First-principles data

w-aluminum nitride, C substituting for N complexed with a N vacancy defect (C_{N}–Vac_{N}), charge state +1, Cs symmetry by PBEsol at r2SCAN's lattice => average distance between the defect C atom and 3 neighboring Al atoms 1.892 angstrom